DFT results

HSE06 run on gallium arsenide, Ga_As–H_i complex, charge 0, spin 1/2, about Cs symmetry, nucleus: As with 4 Ga at 2.44 to 2.46 Å, 4.11 Å from the atom with the most spin, mean of 2 alike (remark: the isotropic part lacks core polarization; in a test radical the isotropic part was over 25% off the all-electron value) finished: isotropic ⁷⁵As hyperfine coupling a = 24.8 MHz, axial ⁷⁵As hyperfine coupling b (A∥ = a + 2b) = 14.8 MHz